PBEsol Born charges run on β-Si3N4(0001) with NH2 and NH coverages of 6.0 and 6.0 nm⁻², cell's unreacted N-H bonds (19, held in place) around the step N-H* + Si(nPr)Cl3 → N-Si(nPr)Cl2* + HCl, 1.5 nm² cell (remark: not checked against measurements; the product may have lower forms; rough, from few k-points) finished: sum of the infrared intensities of their stretching vibrations after the step, for light polarized along the surface normal = 163 km/mol
RPBE run on Pt-Al compound PtAl (#198), Al(i) center (remark: not checked against measurements; its lowest form is Al on Pt's site plus Pt interstitial) finished: effective energy of formation of the defect at 300 °C, stoichiometric crystal = 4.19 eV, pair binding energy for Al on Pt's site and Pt interstitial (positive means attraction) = 1.66 eV